Computed values

lithium silver bromide (LiAgBr3) (Cc); r²SCAN+rVV10; orbital-resolved DOS at EF for Ag 4d (eV⁻¹ per Ag atom) 0.50; orbital-resolved DOS at EF for Br 4p (eV⁻¹ per Br atom) 0.44
ordered W0.75Mo0.25 (Fm-3m); r2SCAN meta-GGA; orbital-resolved DOS at EF for W 5d (eV⁻¹ per W atom) 0.36; orbital-resolved DOS at EF for Mo 4d (eV⁻¹ per Mo atom) 0.48